Simulation summary

optB88-vdW//r2SCAN+rVV10 run on amorphous HfO2 film surface with an areal OH density of 6.7/nm², reaction O-H* + Hf(NMe2)4 → O-Hf(NMe2)3* + HNMe2 (Hf(NMe2)4 = tetrakis(dimethylamido)hafnium) at a full inhibitor layer of 1,2-ethanedithiol (bound by ethanedithiol + OH* → C2H5S2* + H2O; 3.3 per nm²), 1.19 nm² cell (remark: not checked against measurements; a surface atom is drawn up, over an unknown barrier; one patch of a glass that a learned potential made) finished: reaction energy from the separated reactants to the adsorbed products = -1.23 eV, ΔE_rxn (separated reactants → separated products) = -0.33 eV
r2SCAN+rVV10 run on bare Cu(100), reaction Hf(NMe2)4 → C8H23HfN4* + H* (by C-H scission; Hf(NMe2)4 = tetrakis(dimethylamido)hafnium) at a full inhibitor layer of aniline (bound by aniline → C6H6N* + ½ H2; 3.9 per nm²), less one molecule per cell,, 1.01 nm² cell (remark: not checked against measurements; a product has no bond to the surface, and might desorb; the inhibitors move aside, over an unknown barrier) finished: reaction energy from the separated reactants to the adsorbed products = 0.06 eV
rev-vdW-DF2//r2SCAN+rVV10 run on clean W(110), reaction Mo(C6H6)2 → C12H11Mo* + H* (by C-H scission) at a full inhibitor layer of aniline (bound by aniline → C6H6N* + ½ H2; 2.7 per nm²), less one molecule per cell,, 1.48 nm² cell (remark: not checked against measurements; a spectator ligand has slipped on or left its metal; a structure isn't fully relaxed; other bonds change too) finished: reaction energy from the separated reactants to the adsorbed products = -2.32 eV
rev-vdW-DF2//r2SCAN+rVV10 run on bare TiN(100) slab, reaction [C6H6N]* + InMe3 → Me* + [C6H6N]InMe2 (InMe3 = trimethylindium) at a full inhibitor layer of aniline (bound by aniline → C6H6N* + ½ H2; 4.5 per nm²), 1.78 nm² cell (remark: not checked against measurements) finished: ΔE_rxn (separated reactants → separated products) = 1.80 eV